formula, space group, system, functional, remark, result
TaN, "P-6m2, hexagonal", "K diffusion via vacancies, replacing tantalum, with a tantalum-site vacancy as its partner", optB86b-vdW on r²SCAN geometries, the same calculation in r2SCAN missed its lab check; a structure wasn't relaxed in its final electronic state, extrinsic diffusion activation energy (fixed vacancy concentration) 2.73 eV
Rh(acac)3(ads) → Rh(acac)2(ads) + acac(ads) on acac-precovered Rh(211) (1.1 acac/nm²), -, "1.78 nm² cell, acac: acetylacetonate", rev-vdW-DF2, this method missed its lab check on clean surfaces' barriers; DFT didn't follow the whole path; the clean surface's value is doubtful, "ΔΔE_TS (covered − clean, each vs. gas phase) 0.50 eV"